First-principles data

C vacancy near the 4H-SiC/nitrided SiO2 interface, polar faces, d = 3.8 Å into 4H-SiC, interface 1, 4H-SiC (0001) (Si face)/nitrided SiO2 | r2SCAN (remark: one site in one model; the same calculation in HSE06 missed its lab check) | transition level above valence band of 4H-SiC (+2/+1) 1.03 eV | transition level above valence band of 4H-SiC (+1/0) 1.31 eV | transition level above valence band of 4H-SiC (0/-2) 2.11 eV